First-principles data

formula & case & method & remark & N–H bond length [Å] & N–Si bond length [Å] \\
\hline
bare β-Si3N4(0001) & surface N atom (bonded to H and 2 Si; 0.4 Å below the adsorbate-free surface's top heavy atom; one of 3 alike) beside reacted SiMe4 (split into C4H9Si (on Si) and 3 × H (on N)), coverage 0.67 per nm² & r2SCAN+rVV10 & the surface is metastable, as it has a lower form; other products may be lower & 1.01 & 1.70 \\